Computed values

According to r²SCAN, Sc on Al's site next to interstitial H in wurtzite AlN [P63mc] (charge -1, Cs symmetry) has an average H–Al bond length over 2 bonds to the defect H of 1.775 angstrom and a net integrated spin magnetization of 0 μ_B. At the HSE06 at r2SCAN's lattice level, H_{i} in zinc-blende aluminum arsenide [F-43m] (charge state -1, C_2v symmetry) (remark: the cell may be too small) shows an average distance between the defect H and its 2 neighbouring Al atoms in a supercell of 64 lattice sites sampled at a single k-point of 1.877 angstrom.